Simulation summary

| formula | space group | theory | remark | formation energy [eV per atom] |
|---|---|---|---|---|
| tetragonal Pt2BaAs | I-42d | DFT-r2SCAN | - | -0.9 |
| trigonal Pt2VSe6 | P-3m1 | rev-vdW-DF2 | - | -0.5 |
| SmMnGe | P4/nmm | MACE-MPA-0 (machine-learned potential) | - | -0.5 |
| Mn6ZnSnN2 | P4/mmm | DFT (LDA) | - | -0.4 |
| monoclinic In4Al2Ca3 | C2/m | AM05 | doubtful: it includes the strain energy of another functional's geometry | -0.4 |
| Li3ErBi2 | P-3m1 | DFT-PBEsol | - | -0.7 |
| CBr2Te4 | Pna21 | DFT-r2SCAN | doubtful: it includes the strain energy of another functional's geometry | 0.1 |
| monoclinic GaSbO4 | C2/m | DFT-r2SCAN | - | -1.7 |